* GeNi3Y4 (Pm, #6): r²SCAN V/N 20.9 Å³/atom